Calculated properties

Crystal; Symmetry; System; Functional; Surface energy [J m-2]
zinc silicate (Zn₂SiO₄); I4̄2m, no. 121; (301) slab, terminated by O (out of ZnO) over a half-occupied layer of O, Zn (out of ZnO) and Si; DFT-r2SCAN; 0.97
Chevrel-phase Mo₃Te₄; -; (112̄0) slab, terminated by Te over Te; DFT-r2SCAN; 0.38
phosphorus pentoxide (P₂O₅); Fdd2, no. 43; (010) slab, terminated by O over P; DFT-r2SCAN; 1.05
V2PdPt3; Pmm2; (110) surface, ending in V2PdPt3 over V2PdPt3; DFT-r2SCAN; 1.98
BaRh2Si9; C2/c; (021) surface, ending in Si over BaRh; DFT-r2SCAN; 1.25
Ba₂Cd(BO₃)₂; C2/m, no. 12; (201̄) slab, terminated by O over B; DFT-r2SCAN; 0.90
AgZnPS₄; Pna2₁, no. 33; (110) slab, terminated by S over AgS; DFT-r2SCAN; 0.36
orthorhombic palladium disulfide; -; (001) slab, terminated by S over Pd; r²SCAN+rVV10; 0.23
α-magnesium pyrovanadate; -; (010) slab, terminated by O (out of MgO₅) over V, O, MgO₄ (out of MgO₅) and Mg; DFT-r2SCAN; 0.62
CaYCuS3; Cmcm; (001) surface, ending in half a plane of CaCuS over S; DFT-r2SCAN; 0.64
Ba2Mg17; R-3m; (10-11) surface, ending in half a plane of Mg over BaMg2; DFT-r2SCAN; 0.66
beta-Ni2As2O7; C2/m; (110) surface, ending in 2 O over Ni; r²SCAN+U; 0.65
palmierite-type Ba₃Nb₂O₈; -; (0001) slab, terminated by Ba over 3 O; DFT-r2SCAN; 0.70
Ni2Ge(BO3)2; R-3; (01-15) surface, ending in O over NiBO2; r²SCAN+U+rVV10; 0.47
Sr8Mn2FeN8; C2/m; (010) surface, ending in Sr8Mn2FeN8 over Sr8Mn2FeN8; DFT-r2SCAN; 0.72
KSi₂P₃; C2/c, no. 15; (110) slab, terminated by 2 P over 2 Si; DFT-r2SCAN; 0.66
Nb3VSe6; P6322; (0001) surface, ending in half a plane of V over 3 Se; DFT-r2SCAN; 0.77
Y₂MgFeC; P4/mmm, no. 123; (001) slab, terminated by a half-occupied layer of MgFe over Y₂C; DFT-r2SCAN; 1.51
LaRh₃B₂; P6/mmm, no. 191; (101̄1) slab, terminated by a half-occupied layer of Rh over B; DFT-r2SCAN; 1.43
Y11Sn10; I4/mmm; (110) surface, ending in half a plane of Sn over 2 Sn and YSn2; DFT-r2SCAN; 1.00
Ca8In3; P-1; (010) surface, ending in half a plane of Ca2In over Ca; DFT-r2SCAN; 0.73
PNF₂; Cmc2₁, no. 36; (110) slab, terminated by F over F and P; r²SCAN+rVV10; 0.12
tristrontium silicate (Sr₃SiO₅); P4/ncc, no. 130; (001) slab, terminated by a half-occupied layer of Sr over O; DFT-r2SCAN; 1.49
KGdMo2O8; P-1; (001) surface, ending in K over O; DFT-r2SCAN; 0.24
perovskite-type TmRh₃B; -; (111) slab, terminated by a half-occupied layer of B over TmRh₃; DFT-r2SCAN; 2.30
Sr₂ZnHfS₅; Cmc2₁, no. 36; (100) slab, terminated by a half-occupied layer of Sr₂ZnHfS₅ over Sr₂ZnHfS₅; DFT-r2SCAN; 0.76
NbS₄; C2/c, no. 15; (111̄) slab, terminated by 3 S over S; r²SCAN+rVV10; 0.15
Pb₃SnTe₄; P4/mmm, no. 123; (111) slab, terminated by a half-occupied layer of SnTe over PbTe; r²SCAN+rVV10; 0.37
Fe₂Ni; Cmcm, no. 63; (131) slab, terminated by Fe₂Ni over Fe₂Ni; DFT-r2SCAN; 2.23
Sc₆GeTe₅; C2/m, no. 12; (131) slab, terminated by Sc over Sc₄GeTe₅; DFT-r2SCAN; 0.48
EuMgPb; Pnma, no. 62; (101) slab, terminated by Pb over Eu; DFT-r2SCAN; 0.67
YPtIn; P6̄2m, no. 189; (101̄0) slab, terminated by Y over Pt; DFT-r2SCAN; 1.43